First-principles data

An In atom (neighbours O at 2.05, 2.19, 2.20, 2.20, 2.29 and 2.31 Å; nearest metal Zn at 2.96 Å; 3.79 Å from the defect) at an O vacancy (charge +1; the missing O was bonded to 2 Ga and 2 Zn; nearest metals Zn at 1.6 Å, Ga at 1.8 Å, Ga at 2.3 Å, Zn at 2.4 Å and Ga at 3.4 Å) in amorphous indium gallium zinc oxide with an atomic ratio of In:Ga:Zn = 1:3:2 was studied in LAK on r2SCAN geometries (remark: not checked against measurements; a learned potential made the glass; the isotropic part lacks core polarization; this form is never the stable one in HSE06), where its ¹¹⁵In Fermi contact hyperfine coupling equals 37.0 MHz, its smallest-magnitude principal value of the ¹¹⁵In hyperfine tensor equals 36.2 MHz, its A_mid(¹¹⁵In) (hyperfine principal value of intermediate magnitude) equals 36.2 MHz and its largest-magnitude eigenvalue of the In-115 hyperfine matrix equals 38.4 MHz.

The reaction O-[C4H12NSi]* + AlMe3 → O-AlMe2* + [C4H12NSi]Me (AlMe3 = trimethylaluminium) at a full inhibitor layer of bis(dimethylamino)dimethylsilane (bound by SiMe2(NMe2)2 + H* → SiC4H12N* + C2H7N; 1.8 per nm²), less one molecule per cell, on OH-terminated amorphous Al2O3 (7.2 OH nm⁻²) (1.11 nm² supercell, gas pressure 10 Pa) was studied in transition-state theory on rev-vdW-DF2//r2SCAN+rVV10 (remark: not checked against measurements; from a constrained structure, not a true saddle; one patch of a glass that a learned potential made; other bonds change too; the slab has a lower form; with estimated vibrations), where its lg(r_net / s⁻¹) per site, competing pathways excluded, T = 150 °C equals -2.9, its lg(r_net / s⁻¹) per site, competing pathways excluded, T = 250 °C equals -0.4 and its lg(r_net / s⁻¹) per site, competing pathways excluded, T = 350 °C equals -0.5.

Within RPBE, a single Al adatom on bare β-Mo2N(001) (unreacted with the surface) (remark: the same calculation in r2SCAN+rVV10 missed its lab check) is found to have an Eb = E_slab + E_atom − E_slab+atom of 3.22 eV.

Within B2GP-PLYP-D3(BJ)//ωB97X-D3(BJ), gaseous CFClBrI (name: bromochlorofluoroiodomethane) (remark: not checked against measurements) is found to have an E(neutral) − E(anion) with both at the neutral equilibrium geometry of 0.58 eV, an adiabatic electron affinity of 1.63 eV and a VDE of the anion of 2.66 eV.

Within rev-vdW-DF2//r2SCAN+rVV10, the reaction GeH3* → GeH2* + H* (decomposition of an adsorbed fragment; the group's H moves to a surface Si atom that is three or more bonds from its site, and its Ge atom bonds to a surface Si atom that is bonded to its site) at the two atoms of one dimer (Si-GeH3 and Si-H) on otherwise clean Si(001)-2×1 with one C atom replacing the atom at the nearest equivalent top site not bonded to the site (2.36 nm² supercell) (remark: r2SCAN+rVV10 missed its lab check on barriers; a bare dimer is flat rather than buckled in some state; a higher saddle may lie on the way; a spin crossing wasn't calculated; a structure isn't fully relaxed) is found to have an E_act of 0.86 eV and an energy barrier of the reverse step of 0.59 eV.

Within r2SCAN+rVV10//rev-vdW-DF2, the reaction cyclo[CCHCHCHCH]* → CHCHCHCHC* on Ni/Si-terminated NiSi(010) (axes b < a < c) (remark: not checked against measurements; the surface itself rearranges) is found to have a ΔE_rxn (species adsorbed separately) of -0.38 eV.

Within DFT (PBEsol), w-AlN with 12.5% of the cation sites occupied by Mg and 12.5% by Zr (dopants in every other c-plane only) (Al36Mg6Zr6N48 supercell, zero stress, monodomain) (remark: not checked against measurements) is found to have a piezoelectric stress constant e33 of 1.88 C/m2, a piezoelectric stress constant e31 of -0.64 C/m2, a piezoelectric stress constant e15 of -0.39 C/m2 and a piezoelectric modulus e31,f of a laterally clamped film of -1.46 C/m2.

Within DFT-LDA, a B1-MgO/B1-CaO (001) superlattice (P4/nmm phase, stress-free 2/2 cation-layer sequence, a ≤ b along the pseudocubic axes) (remark: the same calculation in r2SCAN+rVV10 missed its lab check) is found to have an ω_soft (E ∥ a) of 141 cm⁻¹, a wavenumber of the soft transverse optical phonon polarised along b of 141 cm⁻¹, a c-axis soft-mode frequency of 301 cm⁻¹, a relative contribution of the soft mode to the lattice dielectric constant along a of 0.87, a soft-mode dielectric strength normalised to the sum over all polar phonons (E ∥ b) of 0.87 and a relative contribution of the soft mode to the lattice dielectric constant along c of 0.27.